First-principles data

According to HSE06 on r2SCAN geometries, an In atom (bonded to 6 O; 3.54 Å from the defect) at an O vacancy (charge 0; the missing O was bonded to 3 In and 1 Ga; nearest metals In at 1.7 Å, Ga at 1.7 Å, In at 2.6 Å, In at 2.8 Å and In at 3.5 Å) in amorphous indium gallium zinc oxide with an atomic ratio of In:Ga:Zn = 3:1:1 (remark: such values missed their lab check, which had only other elements; a learned potential made the glass) has a quadrupole coupling C_Q of ¹¹⁵In of -153 MHz. At the PBEsol level, perovskite CaTiO3 with 2 La for Ca and 2 Ga for Ti in 8 formula units (one quasi-random cell, stress-free, space group Pm, pseudocubic axes a ≤ b ≤ c) (remark: not checked against measurements; the perovskite cell's tilts and polarity may come from its cation order; includes local shifts around the defects) shows a mean polar displacement of Ti along a of 0.000 Å, a mean polar displacement of Ti along b of 0.025 Å and a mean polar displacement of Ti along c of 0.018 Å. According to rev-vdW-DF2, the reaction CH3C(CH)(CH3)NH2* → CH3C(C)(CH3)NH2* + H* on Ir(111) has a C-H distance in the transition state (breaking bond) of 1.50 Å, a magnitude of the transition state's imaginary frequency (rigid slab) of 743 cm-1, a net Bader charge on the adsorbate in the transition state of -0.10 e and a zero-point correction to the forward barrier of -0.16 eV. At the r2SCAN level, the point defect N_i in Cu-Al compound CuAl2 (space group I4/mcm, #140) shows a relaxation volume (192-site supercell) of 6.9 Å³ and a distance from the defect atom to the nearest Al atom of 1.89 Å. According to PBE0-D3(BJ)//ωB97X-D3(BJ), dissociative electron attachment to gas-phase CF3OO producing CF3⁻ and O2 (parent molecule: trifluoromethylperoxyl radical) (remark: not checked against measurements) has a thermochemical threshold energy at 0 K of 0.01 eV. At the r2SCAN+rVV10 with PBEsol's Born charges and ε∞ level, perovskite (SrTiO3)_4 containing 1 substitutional Ba at Sr positions ((001) film clamped to the lattice of SrRuO3, space group Pm, pseudocubic axes a ≤ b, single domain at 0 K and fixed strain) (remark: this method missed its lab check; for one orientation of the dopants; the cell is polar, so this may be a frozen ferroelectric's response; omits the quantum motion that keeps real SrTiO3 non-polar) shows a mean static permittivity of 790, a static permittivity normal to the film of 95.8, a static permittivity along a of 1140, a static permittivity along b of 1140 and a static permittivity along c of 95.7. At the r2SCAN+rVV10 level, the reaction acetone → C3H6O(CH3)* (in which the surface's Si-C bond parts, with what it took from the surface in brackets) on methylated a-SiO2 (SiOCH model) with 2.8 Si-CH3 and 1.4 OH per nm² (1.45 nm² supercell) (remark: this method missed its lab check on barriers; one patch of a glass that a learned potential made; the slab may have a lower form) shows an activation barrier (from the adsorbed state) of 2.99 eV and a transition-state energy (relative to the separated reactants) of 2.16 eV. At the optB88-vdW//rev-vdW-DF2 level, the reaction Ni(Me-amd)2* + H* → Ni(Me-amd)* + HMe-amd* on Ni/Si-terminated NiSi(111) (HMe-amd: N,N'-dimethylacetamidine, Me-amd: N,N'-dimethylacetamidinate) (remark: the same calculation in rev-vdW-DF2 missed its lab check) shows an activation barrier from the separately adsorbed reactants of 1.73 eV. At the r2SCAN+rVV10 level, tricarbonyl(1,3-cyclohexadiene)ruthenium adsorbed on clean Ru(0001) surface (1.01 nm² supercell) shows a shortest distance from the molecule's C to the surface's Ru of 2.13 Å, a shortest distance from the molecule's O to the surface's Ru of 2.13 Å, an elongation of the molecule's most stretched C-O bond on adsorption of 9 % and a net Bader charge of the adsorbed molecule of -1.49 e. At the HSE06-D3(BJ)//r2SCAN+rVV10 level, the etch step *Hf + *OH + HF(g) → *Hf-F + H2O(g) (HF turning OH into H2O) on aminated monoclinic HfO2(001), with 3.8 bridging NH2 and 3.8 bridging OH per nm² (1.06 nm² cell) (remark: not checked against measurements; the surface is metastable, as it has a lower form) shows an activation barrier (from the adsorbed state) of 0.12 eV and a transition-state energy (relative to the separated reactants) of -0.28 eV. According to r2SCAN+rVV10 on rescaled rev-vdW-DF2 geometries, Ag substituting for one W atom at a depth of 1.2 Å in Si-terminated tetragonal WSi2(112) (off-site relaxation of Ag) (remark: the same calculation in rev-vdW-DF2 missed its lab check on pure metals) has a substitution energy (Ag taken from solid Ag, W returned to solid W) of 2.55 eV and a segregation energy (from the like site 5.1 Å deep, negative if this site is favored) of -1.02 eV. According to r2SCAN+rVV10, HF on amorphous Ta2O5 with 4.7 OH/nm² (adsorbed without dissociation, 0.79/nm²) (remark: one small patch, and a learned potential made the glass; the surface is metastable, as it has a lower form) has a deformation energy of the surface of 0.27 eV, a deformation energy of the adsorbate of 0.18 eV, an interaction energy of the deformed adsorbate and surface of -1.36 eV, a nonlocal dispersion term of the adsorption energy of -0.07 eV, a zero-point energy change on adsorption of 0.06 eV and a highest harmonic wavenumber of the adsorbate of 2431 cm-1. At the HSE06 on r2SCAN+rVV10 geometries level, the non-polar Pbcn phase of HfO2 with 3.12% of the cations replaced by Lu and 3.12% by Ta (fully relaxed Hf30LuTaO64 supercell, one special quasi-random structure) (remark: not checked against measurements) shows a highest filled level relative to the polar Pca21 phase's (aligned at the anions) of -0.37 eV and a lowest empty level relative to the polar Pca21 phase's (aligned at the anions) of 0.23 eV. At the r2SCAN+rVV10 level, a P4mm PbZr0.5Ti0.5O3(001) ferroelectric capacitor with MoO2-terminated SrMoO3(001) top and bottom electrodes in short circuit (17 cation planes thick, ending in PbO, ordered alloy, cubic perovskite SrMoO3 strained to fit the film, abrupt single-domain model) (remark: not checked against measurements) shows an out-of-plane strain in the film's middle (relative to the bulk at the same in-plane lattice) of -0.7 % and a mean out-of-plane polar cation-anion offset in the bulk of 0.42 Å. At the PBEsol on r2SCAN geometries level, an extra Cu atom in amorphous La2O3 (charge -1, Fermi level at mid-gap, mean over cells' lowest sites) (remark: not checked against measurements; a learned potential made the glass; the glass settled further in some cells) shows a solution energy (against bulk Cu) of 2.06 eV and a solution energy (against a free Cu atom) of -2.02 eV. According to scalar-relativistic r2SCAN, an isolated pair of neutral Br and Pt atoms (lowest electronic state found, the interaction energy over the bare nuclei's repulsion) (remark: not checked against measurements) has a screening function (0.8 Å apart) of 0.0118, a screening function (0.9 Å apart) of 0.00814 and a screening function (1 Å apart) of 0.00559. According to HSE06, wurtzite AlN with Zn on 4.17% of the cation sites and Zr on 4.17% of the cation sites (stress-free, one quasi-random Al44Zn2Zr2N48 cell) has a longitudinal sound speed along c at open circuit of 10.34 km/s. According to transition-state theory with Eckart tunneling on ωB97M-V//ωB97X-D3(BJ), the gas-phase protolysis NbF5 + H2O2 → Nb(OOH)F4 + HF (remark: this method missed its lab check on rates) has a log10 of the reaction probability per collision (100 °C, high-pressure limit) of -7.7, a log10 of the reaction probability per collision (200 °C, high-pressure limit) of -7.0, a log10 of the reaction probability per collision (300 °C, high-pressure limit) of -6.6 and a log10 of the reaction probability per collision (400 °C, high-pressure limit) of -6.2. At the rev-vdW-DF2 level, P adlayer on the Si-terminated t-MoSi2(112) surface (surface cell area 1.24 nm²) (remark: the surface itself rearranges; lies above a mixture of thinner and denser layers in rev-vdW-DF2; may be far too high, as forms that rebuild the surface were set aside) shows a work function (12.1 per nm²) of 4.89 eV and a mean Bader charge per adsorbate (12.1 per nm²) of -0.66 e. According to HSE06, a nearest-neighbor Fe_i–Ge_Si pair in Si (charge +1, spin 3/2, about Cs symmetry, nucleus: Si with 4 Si at 2.36 to 2.42 Å and 1 Fe at 2.71 Å, 2.71 Å from the atom with the most spin, mean of 2 alike) (remark: the isotropic part lacks core polarization) has an isotropic ²⁹Si hyperfine coupling a of -6.01 MHz and an axial ²⁹Si hyperfine coupling b (A∥ = a + 2b) of -0.92 MHz. According to rev-vdW-DF2//r2SCAN+rVV10, the reaction O-AlMe2* → O-Al(CH2)* + CH4 (hydrogen transfer between ligands; following O-H* + AlMe3 → O-AlMe2* + CH4; the grafted Al is bonded to one O and one OH of the surface) on hydroxylated α-Al2O3(0001), with 15.3 bridging OH per nm² (1.37 nm² cell) (remark: not checked against measurements) has a reaction energy (to the separated products) of 1.87 eV, a reaction energy (to the adsorbed products, before desorption) of 1.71 eV and a desorption energy of the gaseous product of 0.16 eV. According to ωB97X-D3(BJ), gaseous SiF3(NHtBu)⁻ (doublet, anion of: (tert-butylamino)trifluorosilane) (remark: the ion is at best metastable) has a largest F-Si-N angle of 110 degrees. At the r2SCAN+rVV10 level, one CO2 molecule in OSG network (SiCOH) of composition Si22C22O33H66 with as many CH3 groups as silicon atoms (saddle point at a single cell's diffusion bottleneck, whose center is 1.13 Å from the closest atom of the guest-free glass, closest contact d(O–H) = 2.30 Å) (remark: the glass is a bond-switching model) shows a Bader charge of the molecule of -0.05 e, a longest bond length in the molecule of 1.167 Å, a largest displacement of an atom of the glass of 1.81 Å and a strain energy of the glass of 0.50 eV. At the scalar-relativistic ωB97M-V level, a pair of neutral O and Cu atoms in vacuum (ΔE = E_pair − ΣE_atom, lowest electronic state identified) (remark: not checked against measurements) shows an interaction energy (0.9 Å apart) of 45.14 eV, an interaction energy (1 Å apart) of 25.52 eV, an interaction energy (1.1 Å apart) of 13.43 eV, an interaction energy (1.2 Å apart) of 6.023 eV, an interaction energy (1.3 Å apart) of 1.622 eV and an interaction energy (1.4 Å apart) of -0.844 eV.